DFT results

Q: What does r2SCAN-D4//PBE0-D3(BJ) give for the gas-phase reaction BH2(OEt) → BH2 + OEt (remark: not checked against measurements)?
A: The bond dissociation enthalpy at 298 K is 554.3 kJ/mol.

Q: What does r2SCAN molecular dynamics give for the Al PKA in aluminum nitride (space group P6<sub>3</sub>mc) (wurtzite structure, bonded to 4 N, 192-atom cell at 0 K, kicked along [-0.7 1 -0.3 0.12], 50° from pointing at a bonded neighbour, on a line that passes 0.8 Å from the Al atom 3.0 Å ahead, one trajectory after a recoil of 39.1 eV)?
A: The distance of the struck atom from its site (at 3.36 fs) is 0.56 Å, the distance of the struck atom from its site (at 4.72 fs) is 0.77 Å, the distance of the struck atom from its site (at 7.54 fs) is 1.20 Å, the distance of the struck atom from its site (at 10.54 fs) is 1.61 Å, the distance of the struck atom from its site (at 16.61 fs) is 2.27 Å and the distance of the struck atom from its site (at 24.52 fs) is 2.86 Å.

Task: estimate the DD-r2SCAN result for Co on Al's site in α-Al2O3 (space group R-3c) (in its lowest form at each charge) (remark: not checked against measurements).
Answer: relaxation volume (charge 0) 0.6 Å³, slope of the formation energy with tensile biaxial strain in the (001) plane (charge 0) -17 meV/% and slope of the formation energy with tensile strain under uniaxial stress along [100] (charge 0) -6 meV/%

Task: estimate the rev-vdW-DF2 result for single Rh atom on free-standing monolayer 1H-TaS<sub>2</sub> with a single Ta vacancy (remark: not checked against measurements; leaving the opening costs more).
Answer: barrier to pass through the sheet from its deepest site 4.00 eV

Task: estimate the r2SCAN+rVV10 result for O on Se's site in free-standing monolayer 2H-WSe2 (remark: not checked against measurements).
Answer: formation energy when neutral (from O2 gas and solid Se) -1.76 eV

Task: estimate the ωB97M-V//r2SCAN+rVV10 result for NF<sub>3</sub> on Cl-terminated Si<sub>0.5</sub>Ge<sub>0.5</sub>(100)-(2×1), with one Cl per dimer atom (intact molecule, surface coverage 0.82 nm^-2) (remark: not checked against measurements; one random arrangement of the alloy; at best metastable, as a reacted form is lower in r2SCAN+rVV10).
Answer: adsorption energy (negative if bound) -0.16 eV

Task: estimate the RPBE//rev-vdW-DF2 result for the reaction cyclo[C(CH2CH3)CH2CH2CH2CH2]* → cyclo[C(CH2CH3)CH2CH2CH2CH]* + H* on Ni/Si-terminated NiSi(111).
Answer: activation barrier from the adsorbed reactant 1.46 eV

Task: estimate the r2SCAN-D4//ωB97X-D3(BJ) result for gaseous V(NH2) (name: amidovanadium) (remark: the triplet is spin-contaminated, so the true gap may differ much).
Answer: electronic energy of the triplet relative to the quintet 0.72 eV

Task: estimate the r2SCAN result for a Ga atom (bonded to 5 O; 3.60 Å from the defect) at interstitial H (charge -1; as H on metal; nearest metals Ga at 1.6 Å, Ga at 2.4 Å, Ga at 2.9 Å, Ga at 3.0 Å and Zn at 3.1 Å) in amorphous Ga-Zn mixed oxide with a molar Ga-to-Zn ratio of 5:1 (remark: not checked against measurements; a learned potential made the glass; usually not the lowest form at this charge; without the cell's charged background, about 0.2 eV higher per unit of positive charge; with the core hole its sign may differ).
Answer: initial-state Ga 1s binding-energy shift (relative to its element's mean in the defect-free film) -0.46 eV and initial-state Ga 1s binding-energy shift (relative to the same atom without the defect) -0.34 eV

Task: estimate the LAK on r2SCAN geometries result for an O atom (neighbours Ga at 1.84 Å (which has 3 O), Zn at 1.95 Å (4 O), In at 2.16 Å (6 O); 3.06 Å from the defect) at an O vacancy (charge 0; the missing O was bonded to 1 In, 2 Ga and 1 Zn; nearest metals Ga at 1.7 Å, Zn at 1.8 Å, In at 2.4 Å, Ga at 2.5 Å and Ga at 3.4 Å) in amorphous InGaZnO4 of low density (5.53 g/cm³) (remark: such values missed their lab check; a learned potential made the glass).
Answer: quadrupole coupling C_Q of ¹⁷O 4.12 MHz and field-gradient asymmetry η 0.82

Task: estimate the B2GP-PLYP-D3(BJ)//ωB97X-D3(BJ) result for dissociative ionization of gaseous SiHBrI into SiHBr + I⁺ + 2 e⁻ by electron impact (remark: not checked against measurements).
Answer: thermochemical threshold energy at 0 K 12.23 eV

Task: estimate the ωB97M-V//ωB97X-D3(BJ) result for RuCl2(NH2)(g) dissociating to RuCl2(g) and NH2(g) (remark: not checked against measurements).
Answer: bond dissociation energy at 0 K 2.18 eV

Q: What does r2SCAN ΔSCF on r2SCAN+rVV10 geometries give for a surface Hf atom (bonded to 6 O, and to N of the adsorbate; 1.5 Å below the adsorbate-free surface's top heavy atom) beside the adsorbed product of the step O-H* + O-Hf(C5H5)(NMe2)2* → (O)2Hf(C5H5)(NMe2)* + HNMe2 (earlier: HfCp(NMe2)3 binds at O-H and loses NMe2 as HNMe2) on hydroxylated (-111) surface of monoclinic HfO<sub>2</sub> with 2.3 terminal and 2.3 bridging OH groups per nm² (surface concentration Γ = 0.76 nm⁻²) (remark: its lab check passed, but had no case like this; the product may have lower forms; less sure for a transition metal in a compound)?
A: The core-level Hf 4f7/2 binding-energy shift (relative to the substrate's own line) is -0.08 eV, the initial-state part of the Hf 4f7/2 shift (relative to the substrate's own line) is -0.06 eV and the final-state (screening) part of the Hf 4f7/2 shift (relative to the substrate's own line) is -0.02 eV.

Task: estimate the r2SCAN+rVV10 result for Ru adatom on Ru(0001) at a B step with a triangular microfacet and Ge at every third edge site (remark: the adatom is metastable, as it's lower once it enters or rearranges the surface; the program warned about an electronic state; functionals disagree on its spin; the slab's magnetism may be an artefact; the added element's arrangement is assumed).
Answer: energy at the step's foot relative to the terrace -0.556 eV

Q: What does r2SCAN give for Cu substituting for Rh at the Σ5 (310)[001] symmetric tilt grain boundary in CsCl-type RhAl (most stable site, one solute atom per 0.84 nm²)?
A: The shortest Cu-Al distance from the solute is 2.49 Å, the shortest Cu-Rh distance from the solute is 2.52 Å, the Bader charge of the Cu solute is -0.68 e and the Voronoi volume of the Cu solute is 14.2 Å³.

Q: What does r2SCAN + SOC + Boltzmann transport with a constant relaxation time give for BaPtSn<sub>3</sub> (space group I4mm) (structure optimized with r2SCAN) (remark: the same calculation in r2SCAN missed its lab check on Hall coefficients for a constant mean free path)?
A: The ordinary weak-field Hall coefficient at 295 K (negative if electron-like) (field along a) is 4.05 ×10⁻¹⁰ m³/C, the ordinary weak-field Hall coefficient at 295 K (negative if electron-like) (field along c) is 5.74 ×10⁻¹⁰ m³/C and the ordinary weak-field Hall coefficient at 295 K (negative if electron-like) (averaged over directions) is 4.62 ×10⁻¹⁰ m³/C.